DFT results

Calculations on a neutral vacant Al site in ordered In0.5Al0.5N [P3m1, #156] (36 atoms/cell) with r2SCAN yield a total spin magnetic moment of the cell of 3.001 Bohr magnetons and a maximum local spin moment of 0.492 Bohr magnetons.
With PBEsol, we obtain for Y at the Ca position in anhydrite (calcium sulphate) (with 25% yttrium) a total spin magnetic moment of the cell of 0.919 Bohr magnetons.
Calculations on substitutional Te in a sheet of As (arsenic) (biaxially strained in plane by +2%, doped at 1 in 32) with PBEsol (remark: doubtful) yield a total spin magnetic moment of the cell of 0.493 Bohr magnetons and a maximum local spin moment of 0.079 Bohr magnetons.
Calculations on As substituting for S (site 5 of 5) in Mg2Zn4S5Se [P3m1] (1 in 15) with PBE yield a total spin magnetic moment of the cell of 1 Bohr magnetons and a maximum local spin moment of 0.300 Bohr magnetons.
With PBE+D3(BJ), we obtain for S substituting for Br in Cs2ClBr [P4/mmm] (under +1.2% of biaxial strain in the (001) plane, 1 in 8) a total spin magnetic moment of the cell of 1 Bohr magnetons and a maximum local spin moment of 0.881 Bohr magnetons.
With SCAN, we obtain for a neutral vacant P site in CuPt-ordered GaP0.5As0.5 [R3m, #160] (28 atoms/cell) a total spin magnetic moment of the cell of 0.997 Bohr magnetons and a maximum local spin moment of 0.075 Bohr magnetons.
With PBEsol, we obtain for the neutral N self-interstitial in GaN (gallium(III) nitride) (36 atoms/cell) a total spin magnetic moment of the cell of 1 Bohr magnetons and a maximum local spin moment of 0.264 Bohr magnetons.
With LDA, we obtain for C substituting for N (site 6 of 6) in YGa4AlN6 [P3m1] (16.7% C) (remark: doubtful) a total spin magnetic moment of the cell of 0.127 Bohr magnetons and a maximum local spin moment of 0.049 Bohr magnetons.
Calculations on vanadium at the Hf position in a sheet of HfSTe (with 8.33% vanadium and +2% equibiaxial strain in the sheet plane) with LDA (remark: doubtful: the moment doesn't fit the electron count, so bands are partly filled on this k-mesh) yield a total spin magnetic moment of the cell of 2 Bohr magnetons and a maximum local spin moment of 2.072 Bohr magnetons.
Calculations on the neutral F self-interstitial in rutile-type nickel(II) fluoride (24 atoms/cell) with LDA+U yield a total spin magnetic moment of the cell of 1 Bohr magnetons and a maximum local spin moment of 1.965 Bohr magnetons.
Calculations on Cl at the Se position (site 1 of 4) in HfSSe [P3m1, #156] (with 25% chlorine) with r2SCAN (remark: doubtful) yield a total spin magnetic moment of the cell of 0.409 Bohr magnetons and a maximum local spin moment of 0.199 Bohr magnetons.
With PBEsol, we obtain for Cu at the Ni position in double perovskite strontium nickel molybdate [I4/m, #87] (1/4 substitution) (remark: doubtful: the moment doesn't fit the electron count, so bands are partly filled on this k-mesh) a total spin magnetic moment of the cell of 6.856 Bohr magnetons and a maximum local spin moment of 1.546 Bohr magnetons.
With PBEsol, we obtain for N at the O position (next to 4 Zn) in ordered Cd0.5Zn0.5O [P3m1, #156] (1/16 substitution) (remark: doubtful: the moment doesn't fit the electron count, so bands are partly filled on this k-mesh) a total spin magnetic moment of the cell of 0.810 Bohr magnetons and a maximum local spin moment of 0.243 Bohr magnetons.
With r2SCAN+rVV10, we obtain for a neutral vacant As site in xenotime-type lutetium arsenate (48 atoms/cell) a total spin magnetic moment of the cell of 1 Bohr magnetons and a maximum local spin moment of 0.293 Bohr magnetons.
Calculations on Ga substituting for Ti (site 1 of 2) in Ti5SiN8 [I-4] (1 in 10) with r2SCAN yield a total spin magnetic moment of the cell of 0.983 Bohr magnetons and a maximum local spin moment of 0.069 Bohr magnetons.
Calculations on a neutral vacant In site in Sc5In2N7 [C2/m, #12] (28 atoms/cell) with TPSS (remark: doubtful) yield a total spin magnetic moment of the cell of 0.275 Bohr magnetons and a maximum local spin moment of 0.097 Bohr magnetons.
With PBE, we obtain for N at the O position (next to 4 Zn) in MgZn2O3 [P21, #4] (1/12 substitution) (remark: doubtful: the moment doesn't fit the electron count, so bands are partly filled on this k-mesh) a total spin magnetic moment of the cell of 0.875 Bohr magnetons and a maximum local spin moment of 0.310 Bohr magnetons.
With PBE, we obtain for C substituting for P in Al2NP [R3m] (1 in 7) (remark: doubtful: the moment doesn't fit the electron count, so bands are partly filled on this k-mesh) a total spin magnetic moment of the cell of 0.553 Bohr magnetons and a maximum local spin moment of 0.044 Bohr magnetons.
With PBEsol, we obtain for N substituting for O (site 2 of 6) in Ta3VO10 [Amm2] (5% N) a total spin magnetic moment of the cell of 1.001 Bohr magnetons and a maximum local spin moment of 0.447 Bohr magnetons.
Calculations on Ge at the P position in high-temperature tetragonal niobium oxide phosphate (1/4 substitution) with LDA (remark: doubtful) yield a total spin magnetic moment of the cell of 0.011 Bohr magnetons and a maximum local spin moment of 0.001 Bohr magnetons.
Calculations on a neutral Al interstitial in ScGaAl2O6 [R3] (40-atom cell) with PBE (remark: doubtful) yield a total spin magnetic moment of the cell of 0.110 Bohr magnetons and a maximum local spin moment of 0.024 Bohr magnetons.
Calculations on C substituting for N (site 2 of 8) in SnGe2Si3N8 [Pm] (6.25% C) with PBEsol yield a total spin magnetic moment of the cell of 1 Bohr magnetons and a maximum local spin moment of 0.358 Bohr magnetons.
With PBEsol, we obtain for Si substituting for In (site 2 of 3) in In5P3As2 [I-4m2] (20% Si) (remark: doubtful) a total spin magnetic moment of the cell of 0.335 Bohr magnetons and a maximum local spin moment of 0.089 Bohr magnetons.
With LDA, we obtain for P at the O position (site 5 of 6) in K2TaNbO6 [Pm, #6] (with 16.7% phosphorus) (remark: doubtful: the moment doesn't fit the electron count, so bands are partly filled on this k-mesh) a total spin magnetic moment of the cell of 0.587 Bohr magnetons and a maximum local spin moment of 0.231 Bohr magnetons.
Calculations on Ge at the B position in calcite-type scandium borate (1/8 substitution) with PBEsol yield a total spin magnetic moment of the cell of 1 Bohr magnetons and a maximum local spin moment of 0.126 Bohr magnetons.
Calculations on a neutral vacant La site in LaBiAl2O6 [I-42m, #121] (40 atoms/cell) with PBEsol (remark: doubtful: the moment doesn't fit the electron count, so bands are partly filled on this k-mesh) yield a total spin magnetic moment of the cell of 2.854 Bohr magnetons and a maximum local spin moment of 0.154 Bohr magnetons.
Calculations on As at the C position in 2H-silicon carbide [P63mc, #186] (1/24 substitution) with PBEsol (remark: doubtful) yield a total spin magnetic moment of the cell of 0.339 Bohr magnetons and a maximum local spin moment of 0.004 Bohr magnetons.
Calculations on a neutral vacant Mo site (site 1 of 3) in WMo3SeTe7 [P3m1, #156] (36 atoms/cell) with r2SCAN yield a total spin magnetic moment of the cell of 0.000 Bohr magnetons and a maximum local spin moment of 0.000 Bohr magnetons.
With PBE, we obtain for Au at the Mg position (next to 1 S and 3 Se) in Mg2Cd4S5Se [P3m1, #156] (1/6 substitution) (remark: doubtful: the moment doesn't fit the electron count, so bands are partly filled on this k-mesh) a total spin magnetic moment of the cell of 0.556 Bohr magnetons and a maximum local spin moment of 0.133 Bohr magnetons.
Calculations on Br at the Se position (site 1 of 3) in ordered MgTe0.25Se0.75 [R3m, #160] (biaxially strained by -3% in the ordered crystal's own (0001) plane, 1 out of 12) with HSE06 (remark: doubtful) yield a total spin magnetic moment of the cell of 0.000 Bohr magnetons and a maximum local spin moment of 0.000 Bohr magnetons.
With PBE, we obtain for a neutral Se vacancy (site 2 of 3) in a sheet of ZrSSe (24-atom cell) (remark: doubtful: the moment doesn't fit the electron count, so bands are partly filled on this k-mesh) a total spin magnetic moment of the cell of 0.501 Bohr magnetons and a maximum local spin moment of 0.062 Bohr magnetons.
Calculations on Pb substituting for Ga (site 1 of 5) in Ga5InN6 [P3m1] (1 in 15) with r2SCAN+rVV10 (remark: doubtful: the moment doesn't fit the electron count, so bands are partly filled on this k-mesh) yield a total spin magnetic moment of the cell of 0.875 Bohr magnetons and a maximum local spin moment of 0.160 Bohr magnetons.